| Compound | Space group | Theory | Result |
|---|---|---|---|
| KCmTe2 | R-3m | r2SCAN+rVV10 shifted to the HSE06 gap | long-wavelength index of refraction 2.56; clamped-ion dielectric permittivity ε(∞) 6.54; n at 589 nm 2.97; birefringence Δn at long wavelengths 0.222; optical anisotropy Δn (589 nm) 0.558; energy at which direct absorption first reaches 1 per micrometre 2.11 eV |
| cobalt(III) sulfate | P-1 | r2SCAN+U shifted to the HSE06 gap | long-wavelength index of refraction 1.92; clamped-ion dielectric permittivity ε(∞) 3.69; n at 589 nm 2.13; birefringence Δn at long wavelengths 0.167; optical anisotropy Δn (589 nm) 0.282; energy at which direct absorption first reaches 1 per micrometre 2.59 eV |
| Nd6Si4S17 | P-1 | r2SCAN shifted to the HSE06 gap | long-wavelength index of refraction 2.39; clamped-ion dielectric permittivity ε(∞) 5.73; n at 589 nm 2.51; birefringence Δn at long wavelengths 0.057; optical anisotropy Δn (589 nm) 0.067; Abbe number Vd 16 |
| Ba2CaRhO6 | Fm-3m | r2SCAN shifted to the HSE06 gap | long-wavelength index of refraction 2.67; clamped-ion dielectric permittivity ε(∞) 7.11; n at 589 nm 2.49; energy at which direct absorption first reaches 1 per micrometre 1.67 eV; theoretical E_onset − Eg 0.55 eV; energy at which direct absorption first reaches 10 per micrometre 1.79 eV |
| CsCdIBr2 | P21/m | r2SCAN+rVV10 shifted to the HSE06 gap | long-wavelength index of refraction 1.86; clamped-ion dielectric permittivity ε(∞) 3.47; n at 589 nm 1.91; birefringence Δn at long wavelengths 0.076; optical anisotropy Δn (589 nm) 0.090; Abbe number Vd 23 |
| Rb2NaAlCl6 | Fm-3m | r2SCAN+rVV10 shifted to the HSE06 gap | long-wavelength index of refraction 1.67; clamped-ion dielectric permittivity ε(∞) 2.80; n at 589 nm 1.69; Abbe number Vd 52; energy at which direct absorption first reaches 1 per micrometre 6.22 eV; theoretical E_onset − Eg 0.51 eV |
| MgBeSn2P4 | I-4 | r2SCAN shifted to the HSE06 gap | long-wavelength index of refraction 2.98; clamped-ion dielectric permittivity ε(∞) 8.88; n at 589 nm 3.43; birefringence Δn at long wavelengths 0.030; optical anisotropy Δn (589 nm) 0.039; energy at which direct absorption first reaches 1 per micrometre 2.00 eV |
| Y4Se5S | C2/m | r2SCAN+rVV10 shifted to the HSE06 gap | long-wavelength index of refraction 2.53; clamped-ion dielectric permittivity ε(∞) 6.39; n at 589 nm 2.75; birefringence Δn at long wavelengths 0.119; optical anisotropy Δn (589 nm) 0.143; energy at which direct absorption first reaches 1 per micrometre 2.87 eV |
| BiCm3Sn4O14 | R-3m | r2SCAN shifted to the HSE06 gap | long-wavelength index of refraction 2.06; clamped-ion dielectric permittivity ε(∞) 4.25; n at 589 nm 2.10; birefringence Δn at long wavelengths 0.018; optical anisotropy Δn (589 nm) 0.021; Abbe number Vd 35 |
| BaHfF6 | Cmme | r2SCAN shifted to the HSE06 gap | long-wavelength index of refraction 1.54; clamped-ion dielectric permittivity ε(∞) 2.37; n at 589 nm 1.55; birefringence Δn at long wavelengths 0.017; optical anisotropy Δn (589 nm) 0.018; Abbe number Vd 94 |
| Zn3Ti2O7 | Cmc21 | r2SCAN shifted to the HSE06 gap | long-wavelength index of refraction 2.25; clamped-ion dielectric permittivity ε(∞) 5.05; n at 589 nm 2.33; birefringence Δn at long wavelengths 0.014; optical anisotropy Δn (589 nm) 0.017; Abbe number Vd 21 |
| TlZnMoF6 | Imma | r2SCAN+U shifted to the HSE06 gap | long-wavelength index of refraction 1.64; clamped-ion dielectric permittivity ε(∞) 2.70; n at 589 nm 1.67; birefringence Δn at long wavelengths 0.018; optical anisotropy Δn (589 nm) 0.024; Abbe number Vd 30 |
| nickel hexafluorosilicate | P-31c | r2SCAN+U shifted to the HSE06 gap | long-wavelength index of refraction 1.46; clamped-ion dielectric permittivity ε(∞) 2.14; n at 589 nm 1.47; birefringence Δn at long wavelengths 0.004; optical anisotropy Δn (589 nm) 0.005; Abbe number Vd 110 |
| CsNaMg2Bi2 | P4mm | r2SCAN shifted to the HSE06 gap + spin-orbit coupling | long-wavelength index of refraction 3.35; clamped-ion dielectric permittivity ε(∞) 11.2; n at 589 nm 3.56; birefringence Δn at long wavelengths 0.431; optical anisotropy Δn (589 nm) 0.097; energy at which direct absorption first reaches 1 per micrometre 0.41 eV |
| CsMn2SnBr8 | P-3 | r2SCAN+U+rVV10 shifted to the HSE06 gap | long-wavelength index of refraction 2.08; clamped-ion dielectric permittivity ε(∞) 4.31; n at 589 nm 2.05; birefringence Δn at long wavelengths 0.062; optical anisotropy Δn (589 nm) 0.480; energy at which direct absorption first reaches 1 per micrometre 1.46 eV |
| Zn4As2Se | Cmcm | r2SCAN shifted to the HSE06 gap | long-wavelength index of refraction 3.30; clamped-ion dielectric permittivity ε(∞) 10.9; n at 589 nm 4.07; birefringence Δn at long wavelengths 0.292; optical anisotropy Δn (589 nm) 0.455; energy at which direct absorption first reaches 1 per micrometre 1.43 eV |